Computed values

crystal  space group  system  theory  result
rhombohedral Ti4Ir2Co intermetallic  R-3m  (0001) surface, t_film = 13.8 Å  PBEsol+DMFT  largest long-lived d-shell local moment in the paramagnetic state 0.551 μB; largest instantaneous d-electron local moment 1.642 μB; quasi-particle mass in units of the bare band mass 1.490
Ti2NbPt3  Imma  (001) surface, 11.8 Å film  PBEsol+DMFT  largest long-lived d-shell local moment in the paramagnetic state 0.458 μB; largest instantaneous d-electron local moment 1.831 μB; quasi-particle mass in units of the bare band mass 1.233
tetragonal LaPd2GaGe (lanthanum palladium gallium germanide)  P4/nmm  (100) surface, t_film = 6.5 Å  PBEsol+DMFT  largest long-lived d-shell local moment in the paramagnetic state 0.017 μB; largest instantaneous d-electron local moment 0.775 μB; quasi-particle mass in units of the bare band mass 1.008
LiNbFeSn  F-43m  (110) surface, 6.5 Å film  PBEsol+DMFT  largest long-lived d-shell local moment in the paramagnetic state 1.526 μB; largest instantaneous d-electron local moment 2.172 μB; quasi-particle mass in units of the bare band mass 2.523
Ni2CuIn  I4/mmm  (100) surface, 3.8 Å film  PBEsol+DMFT  largest long-lived d-shell local moment in the paramagnetic state 0.226 μB; largest instantaneous d-electron local moment 0.978 μB; quasi-particle mass in units of the bare band mass 1.754
hexagonal TiCr2AlC2 (titanium chromium aluminum carbide)  P63/mmc  -  PBEsol+DMFT  largest long-lived d-shell local moment in the paramagnetic state 0.785 μB; largest instantaneous d-electron local moment 2.075 μB
monoclinic Y2CoS (yttrium cobalt sulfide)  P21/m  -  PBEsol+DMFT  largest long-lived d-shell local moment in the paramagnetic state 0.318 μB; largest instantaneous d-electron local moment 1.477 μB; quasi-particle mass in units of the bare band mass 1.409
cubic MgFe3O4 (magnesium iron oxide)  Pm-3m  -  PBEsol+DMFT  largest long-lived d-shell local moment in the paramagnetic state 3.843 μB; largest instantaneous d-electron local moment 3.863 μB
Ti2CoCu  P4mm  Nb substituting for Ti (next to 2 Co, 4 Cu and 8 Ti), 1 in 16  PBEsol+DMFT  largest long-lived d-shell local moment in the paramagnetic state 0.497 μB; largest instantaneous d-electron local moment 1.784 μB
trigonal NaSrRhF6 (sodium strontium rhodium fluoride)  P312  neutral V_F, 27-atom supercell  PBEsol+DMFT  largest long-lived d-shell local moment in the paramagnetic state 0.933 μB; largest instantaneous d-electron local moment 1.096 μB
Ni3P (nickel phosphide)  -  (001) slab, t ≈ 10 Å, outermost Ni atoms replaced with Pt  PBEsol+DMFT  largest long-lived d-shell local moment in the paramagnetic state 0.046 μB; largest instantaneous d-electron local moment 0.986 μB; quasi-particle mass in units of the bare band mass 1.238
B11 TiAu  P4/nmm  Zr substituting for Au, 25% Zr  PBEsol+DMFT  largest long-lived d-shell local moment in the paramagnetic state 0.293 μB; largest instantaneous d-electron local moment 1.686 μB
FeIn2Se4  I-42m  -  PBEsol+DMFT  largest long-lived d-shell local moment in the paramagnetic state 3.386 μB; largest instantaneous d-electron local moment 3.453 μB
tetragonal CaMnFeGe2 (calcium manganese iron germanide)  I-4m2  (100) surface, t_film = 3.9 Å  PBEsol+DMFT  largest long-lived d-shell local moment in the paramagnetic state 3.337 μB; largest instantaneous d-electron local moment 3.518 μB
tetragonal V2CoAl intermetallic  I4/mmm  neutral Vac_V (next to 5 Al, 4 Co and 5 V), 32-atom supercell  PBEsol+DMFT  largest long-lived d-shell local moment in the paramagnetic state 0.428 μB; largest instantaneous d-electron local moment 1.972 μB
TiCuAl  Imma  Ga substituting for Al, 1 in 12  PBEsol+DMFT  largest long-lived d-shell local moment in the paramagnetic state 0.540 μB; largest instantaneous d-electron local moment 1.723 μB
cubic Ni3Si (nickel silicide)  Pm-3m  -  PBEsol+DMFT  largest long-lived d-shell local moment in the paramagnetic state 0.074 μB; largest instantaneous d-electron local moment 1.001 μB
AlB2-type NbB2  -  N_B, 1 of 16 replaced  PBEsol+DMFT  largest long-lived d-shell local moment in the paramagnetic state 0.113 μB; largest instantaneous d-electron local moment 1.682 μB
tetragonal CsMnAs (cesium manganese arsenide)  P4/nmm  Sb_Mn, 1 of 8 replaced  PBEsol+DMFT  largest long-lived d-shell local moment in the paramagnetic state 3.619 μB; largest instantaneous d-electron local moment 3.763 μB
Sc2CrC2  C2/m  -  PBEsol+DMFT  largest long-lived d-shell local moment in the paramagnetic state 0.297 μB; largest instantaneous d-electron local moment 1.861 μB; quasi-particle mass in units of the bare band mass 1.160
cubic Ni2GeO4  Fd-3m  As_Ge, 1 of 4 replaced  PBEsol+DMFT  largest long-lived d-shell local moment in the paramagnetic state 1.871 μB; largest instantaneous d-electron local moment 1.907 μB
orthorhombic TaMoO4 (tantalum molybdenum oxide)  Cmmm  (100) surface, t_film = 6.9 Å  PBEsol+DMFT  largest long-lived d-shell local moment in the paramagnetic state 1.179 μB; largest instantaneous d-electron local moment 1.932 μB
monoclinic NbCrTe5 (niobium chromium telluride)  P21/m  -  PBEsol+DMFT  largest long-lived d-shell local moment in the paramagnetic state 3.227 μB; largest instantaneous d-electron local moment 3.461 μB
tetragonal NbV5Mo2 intermetallic  I4/mmm  neutral Vac_Nb, 32-atom supercell  PBEsol+DMFT  largest long-lived d-shell local moment in the paramagnetic state 0.510 μB; largest instantaneous d-electron local moment 1.979 μB